{"formula": "intermetallic IrSn2 (311) surface", "sg": "Fm-3m", "case": "3.8 Å thick film", "xc": "DFT-PBEsol", "surface energy [J/m2]": 1.19}
{"formula": "CdGeO3 (001) surface", "sg": "C2/c", "case": "10.5 Å thick film", "xc": "PBEsol+D3(BJ)", "remark": "doubtful: it includes the strain energy of another functional's geometry", "surface energy [J/m2]": 1.09}
{"formula": "AuV4C2S (11-20) surface", "sg": "P-6m2", "case": "7.5 Å thick film", "xc": "DFT-HSE06", "remark": "doubtful: it includes the strain energy of another functional's geometry", "surface energy [J/m2]": 2.24}
{"formula": "lithium manganese fluoride (LiMnF4)", "sg": "P21/c", "case": "(010) facet, 4.6 Å thick film", "xc": "DFT-r2SCAN", "surface energy [J/m2]": 0.43}